Calculated properties

Calculations on an In atom (neighbours O at 1.99, 2.10, 2.13, 2.14 and 2.16 Å; nearest metal Zn at 3.03 Å; 4.24 Å from the defect) at interstitial H (charge 0; as H on metal; nearest metals Zn at 1.7 Å, In at 2.2 Å, Zn at 2.4 Å, Zn at 2.6 Å and Zn at 3.2 Å) in non-crystalline In–Ga–Zn oxide with [In]:[Ga]:[Zn] = 1:1:2 with HSE06 on r2SCAN geometries (remark: a learned potential made the glass; the structure isn't a minimum in HSE06; this form is never the stable one in HSE06) yield a net s spin on the atom (in its PAW sphere) of -0.001 electrons, a net p spin on the atom (in its PAW sphere) of 0.001 electrons and a net d spin on the atom (in its PAW sphere) of 0.001 electrons.
Calculations on an O atom (bonded to 1 In and 2 Ga; 1.71 Å from the defect) at interstitial H (charge +1; as a hydroxyl; nearest metals Ga at 2.4 Å, Ga at 2.5 Å, Ga at 2.6 Å, Ga at 2.6 Å and In at 2.7 Å) in non-crystalline In–Ga–Zn oxide with [In]:[Ga]:[Zn] = 1:4:1 with HSE06 on r2SCAN geometries (remark: such values missed their lab check; a learned potential made the glass) yield a quadrupole coupling C_Q of ¹⁷O of 4.81 MHz.
With r²SCAN, we obtain for an O atom (bonded to 2 Ga and 1 Zn; 2.54 Å from the defect) at an O vacancy holding one H (charge +1; as H on metal; the missing O was bonded to 1 In, 1 Ga and 1 Zn; nearest metals Ga at 2.0 Å, In at 2.1 Å, Zn at 2.7 Å, In at 3.1 Å and Ga at 3.4 Å) in amorphous InGaZnO4 generated with a cooling rate of 270 K/ps (remark: such values missed their lab check; a learned potential made the glass) a quadrupole coupling C_Q of ¹⁷O of 5.82 MHz and a field-gradient asymmetry η of 0.66.
With LAK on r2SCAN geometries, we obtain for an O atom (bonded to 1 Ga and 2 Zn; 3.08 Å from the defect) at an O vacancy (charge +2; the missing O was bonded to 2 Ga and 1 Zn; nearest metals Zn at 2.6 Å, Ga at 2.9 Å, Ga at 3.0 Å, Ga at 3.1 Å and Ga at 3.2 Å) in a-GaZnO (Ga:Zn = 2:1) (remark: such values missed their lab check; a learned potential made the glass; the sign means little, as η is near 1) a quadrupole coupling C_Q of ¹⁷O of 4.45 MHz.
With harmonic transition-state theory on RPBE//rev-vdW-DF2, we obtain for the reaction Al(acac)(CH3)* → Al(acac)* + CH3* on Mo(321) (acac: acetylacetonate) a log10 of the forward rate constant in s⁻¹ (200 °C) of 10.2, a log10 of the forward rate constant in s⁻¹ (300 °C) of 10.6, a log10 of the forward rate constant in s⁻¹ (400 °C) of 10.9 and a log10 of the backward rate constant in s⁻¹ (300 °C, per site at unit coverages) of 4.2.
Calculations on the Mg_Cu–Cl_Cu defect pair in copper (Fm-3m, no. 225) (108-site supercell, 2.51 Å apart, on lattice sites 2.53 Å apart, sharing 4 host neighbours) with r²SCAN (remark: this method missed its lab check on indium's pairs in Cu and Ag) yield a binding energy (positive if they attract) of 0.232 eV.
With harmonic transition-state theory on RPBE//rev-vdW-DF2, we obtain for the reaction Ti(NH2)CpCl3* → TiCpCl3* + NH2* on N/Ti-terminated TiN(100) a log10 of the forward rate constant in s⁻¹ (200 °C) of -0.3, a log10 of the forward rate constant in s⁻¹ (300 °C) of 2.1, a log10 of the forward rate constant in s⁻¹ (400 °C) of 3.8 and a log10 of the backward rate constant in s⁻¹ (300 °C, per site at unit coverages) of 5.6.
Calculations on titanium-doped HfO2, monoclinic P21/c polymorph, 6.25% cation-site doping (clamped to the polar phase's (111) plane at +1% biaxial strain, in its own lowest orientation, one quasi-random Hf30Ti2O64 cell) with LDA (remark: not checked against measurements; the monoclinic phase is strongly distorted) yield a mean static permittivity (at fixed strain) of 28.4, a static permittivity normal to the film (at fixed strain, with its long axis at about 55° to the film's normal, its twofold axis at about 55° to the film's normal and the normal within its acute angle) of 21.5, a mean optical permittivity of 5.08, a lowest principal static permittivity (at fixed strain) of 16.6, a middle principal static permittivity (at fixed strain) of 24.8 and a highest principal static permittivity (at fixed strain) of 43.8.
Calculations on a C dangling bond (backed by three Si) with added H near the interface of SiO2 on the polar faces of 4H-SiC (1.0 Å into the 4H-SiC from interface 2, the C face, (000-1), of 4H-SiC against SiO2) with HISS (remark: one site in one model; shallow levels aren't counted; a lower structure may be missing) yield a stable charge across the gap of 4H-SiC of 0.00 e.
With r2SCAN+rVV10, we obtain for a full inhibitor layer of bis(dimethylamino)dimethylsilane (bound by SiMe2(NMe2)2 + H* → SiC4H12N* + C2H7N) on amorphous TiO2 with 4.1 OH per 100 Å² of surface (1.46 nm² cell, 2.0 molecules per nm²) (remark: one patch of a glass that a learned potential made) a highest occupied level of the slab (relative to vacuum) of -5.00 eV and a lowest unoccupied level of the slab (relative to vacuum) of -3.66 eV.
Calculations on sphalerite-type ZnO with Cd occupying 8.33% of the cation sublattice (stress-free, one quasi-random Zn44Cd4O48 cell) with r2SCAN+rVV10 yield a volume per cation site of 24.00 Å³.
Calculations on interstitial Co in 4H-SiC (P63mc) (4H polytype, charge 0, spin 1/2, about Cs symmetry, nucleus: C with 4 Si at 1.84 to 1.97 Å and 1 Co at 2.03 Å, 2.03 Å from the atom with the most spin) with r2SCAN on HSE06 geometries (remark: this charge is never the stable one; in a test radical the isotropic part was over 25% off the all-electron value) yield an isotropic ¹³C hyperfine coupling a of 6.58 MHz and an axial ¹³C hyperfine coupling b (A∥ = a + 2b) of -2.40 MHz.
With r2SCAN+rVV10, we obtain for the reaction Si-C + HF → Si-F + H-C of one molecule with one Si-C bond in hydrogenated amorphous silicon carbonitride (a-SiCN:H, 39 at.% H, Si36N22C28H54 cell) (at one 1.85 Å bond picked as typical, with the attacked Si bonded to 1 H, 1 N and 2 C, and the leaving C to 1 H and 3 Si at angles of 106°, 110° and 116° to the bond, in the product) (remark: the glass is a bond-switching model) a Bader charge of the attacked Si of 2.92 e, a Bader charge of the leaving C of -1.38 e, a Bader charge of the molecule's F of -0.88 e and a Bader charge of the transferred H of -0.09 e.
Calculations on the gas-phase dissociative ionization e⁻ + SeMe(NCO) → Se(NCO)⁺ + CH3 + 2 e⁻ with B2GP-PLYP-D3(BJ)//ωB97X-D3(BJ) (remark: not checked against measurements) yield a thermochemical threshold energy at 0 K of 11.53 eV.
With rev-vdW-DF2, we obtain for SiBrN(CH3)2(ads) → N(CH3)2(ads) + SiBr(ads) on TaSi2(10-12) with Si termination (remark: this method missed its lab check) an activation barrier from the adsorbed reactant of 0.43 eV.
Calculations on Al0.83Sc0.17N in the NaCl (B1) structure containing 8.33% gadolinium on the metal sites (stress-free, one quasi-random Al36Sc8Gd4N48 cell) with PBEsol (remark: the same calculation in r2SCAN+rVV10 missed its lab check) yield an energy relative to the wurtzite phase of 175.9 meV per formula unit.
Calculations on an O atom (bonded to 4 In at 2.09 to 2.24 Å) in In2O3 in the amorphous phase (defect-free, quenched sample 1) with r²SCAN (remark: such values missed their lab check; a learned potential made the glass) yield a quadrupole coupling C_Q of ¹⁷O of 2.97 MHz and a field-gradient asymmetry η of 0.64.
With r2SCAN+rVV10//rev-vdW-DF2, we obtain for CNH adsorbed on Si-terminated tetragonal WSi2(112) (remark: the same calculation in rev-vdW-DF2 missed its lab check; the surface itself rearranges) a formation energy (against CH4(g), NH3(g) and H2(g)) of 2.08 eV.
With B2GP-PLYP-D3(BJ)//ωB97X-D3(BJ), we obtain for the gas-phase dissociative electron attachment e⁻ + WOCl4(NHMe2) → WCl4(NHMe2) + O⁻ (remark: not checked against measurements) a thermochemical threshold energy at 0 K of 4.71 eV.
Calculations on an O atom (neighbours Ga at 1.79 Å (which has 3 O), Ga at 1.92 Å (5 O), Ga at 2.02 Å (5 O); 3.16 Å from the defect) at an O vacancy holding one H (charge 0; as H on metal; the missing O was bonded to 2 Ga and 1 Zn; nearest metals Ga at 1.8 Å, Ga at 2.0 Å, Zn at 2.4 Å, Ga at 3.1 Å and Ga at 3.1 Å) in amorphous Ga-Zn oxide (Ga:Zn = 5:1) with r²SCAN (remark: not checked against measurements; a learned potential made the glass; this form is never the stable one in HSE06) yield an isotropic ¹⁷O hyperfine coupling of -34.9 MHz, a principal ¹⁷O hyperfine value (smallest in size) of -17.5 MHz, a principal ¹⁷O hyperfine value (middle in size) of -18.1 MHz and a principal ¹⁷O hyperfine value (largest in size) of -69.2 MHz.
Calculations on HCOO overlayer on Ir(111) (1.03 nm² cell) with rev-vdW-DF2 (remark: a forced packing, past saturation) yield a work function (10.7 per nm²) of 7.02 eV, a mean Bader charge per adsorbate (10.7 per nm²) of -0.43 e, a work function (11.6 per nm²) of 7.21 eV and a mean Bader charge per adsorbate (11.6 per nm²) of -0.41 e.
Calculations on an O atom (bonded to 3 Ga; 2.46 Å from the defect) at interstitial H (charge -1; as H on metal; nearest metals Ga at 1.5 Å, Ga at 2.3 Å, Ga at 3.0 Å, Ga at 3.4 Å and Ga at 3.5 Å) in Ga2O3 in the amorphous phase with HSE06 on r2SCAN geometries (remark: such values missed their lab check; a learned potential made the glass; usually not the lowest form at this charge; includes a lasting rearrangement of the glass) yield a quadrupole coupling C_Q of ¹⁷O of 4.88 MHz.
Calculations on a substrate-free layer, 1.09 nm thick, parallel to the (112) plane of niobium phosphide (I41md, no. 109) (10 atomic layers, unlike faces with the top one Nb-terminated, 300 K, current along [11-1]) with r²SCAN (remark: not checked against measurements; magnetic here, unlike the bulk, perhaps spuriously; functionals differ widely on its moments) yield a ballistic conductance per width of 2.99 G₀/nm, a ballistic conductance per cross-sectional area of 0.211 ×10¹⁵ S/m², a ratio to the bulk's ballistic conductance per area of 5.98, a ratio to the bulk's conductivity (at the same constant relaxation time) of 3.33 and a share of the ballistic conductance in the majority spin channel of 61 %.
Calculations on the reaction SiHCl3(g) → SiHCl2* + Cl* (dissociative adsorption; SiHCl2 goes to the Ge atom and Cl to the Si atom) at two neighbouring rebonded atoms at a step's foot (bare Si and bare Ge) on stepped silicon (001)-(2×1) surface, rebonded SB edge structure, all other surface sites capped by H (4.73 nm² cell) with r2SCAN+rVV10 yield a Si-Ge distance at the transition state (a bond that the reaction forms) of 3.05 Å, a Cl-Si distance at the transition state (a bond that the reaction forms) of 2.51 Å, a Si-Cl distance at the transition state (a bond that the reaction breaks) of 2.16 Å and a lower bound on the transition state's imaginary frequency of 97 cm-1.